1. orthorhombic ordered W0.5Mo0.5 (Cmmm, no. 65), +1.5% biaxial strain parallel to (010): PET-OMAD-S (machine-learned potential) lowest zone-center optical phonon frequency (negative if imaginary) 139.2 cm⁻¹
2. rhombohedral CdNiO2 (R-3m, no. 166): MACE-MPA-0 (machine-learned potential) modulus of rigidity (Hill average) 80.94 GPa, VRH Young's modulus 210.5 GPa, C11 277.3 GPa, C12 113.8 GPa, C13 123.8 GPa, C33 305.2 GPa
3. Sn2SO, sheet, biaxial in-plane strain ε = +2%: RPBE (remark: doubtful) CBM depth below vacuum 3.36 eV
4. tetragonal Fe3Co2Ni7 (P-4m2, no. 115): MEAM (force field) C44 107.8 GPa, polycrystalline Poisson's ratio ν (Hill average) 0.296, longitudinal sound speed in the polycrystalline material 6.056 km/s, polycrystalline transverse sound velocity 3.258 km/s, Debye temperature Θ_D from the average sound velocity 483.3 K
5. tetragonal Sr2FeNbO6 (P4/mmm, no. 123): DFT (PBEsol) magnetic moment per atom 0.32 Bohr magnetons per atom
6. rhombohedral ordered In0.5Al0.5Sb (R3m, no. 160): DFT (PBE) V/N 33.2 Å³/atom
7. β-Lu2Si2O7, +2% biaxial strain parallel to (001): optB88-vdW CBM effective mass 0.49 m_0
8. TaZrN2 (P3m1): MACE-MPA-0 (machine-learned potential) (remark: doubtful: it relaxed to a cell whose proportions differ from the given one's by over 8%) modulus of rigidity (Hill average) 31.73 GPa, VRH Young's modulus 89.74 GPa, C11 223.7 GPa, C12 148.1 GPa, C13 162.7 GPa, C33 182.7 GPa
9. tetragonal LiCa2GaO4 (P4/mmm, no. 123): DFT (PBE) ΔE_f -2.07 eV/atom
10. orthorhombic Pb3SnO4 (Imma, no. 74): HSE03 (remark: doubtful: it includes the strain energy of another functional's geometry) relative energy vs. P4mm ordering -10.93 meV per atom
11. wurtzite CdSe (P63mc), +1.6% biaxial strain in the (0001) plane: DFT (PBEsol) lattice strain Δd/d_0 of the (0001) planes -1.450 %
12. rhombohedral ordered MgGe0.5Si0.5O3 (R3, no. 146), +0.5% biaxial strain parallel to (0001): MACE-MPA-0 (machine-learned potential) strain energy 0.706 meV per atom, avg. in-plane stress (+ = tension) 2.341 GPa
13. trigonal ReMoSSe3 (P3m1, no. 156): PBE+D3(BJ) magnetic moment per atom 0.00 Bohr magnetons per atom
14. corundum-type In2O3 (R-3c): DFT-LDA theoretical E_gap 1.08 eV [experiment: optical gap = 3.7 eV (corundum (α))]
15. CoNiCuGa (F-43m): DFT (PBEsol) magnetic moment per atom 0.26 Bohr magnetons per atom
16. Pd6Ge2Si (P-6), +2.25% shear strain between [0001] and [11-20]: DFT (PBEsol) mean density of states in a window of roughly ±0.2 eV centred on E_F 0.222 states/eV per atom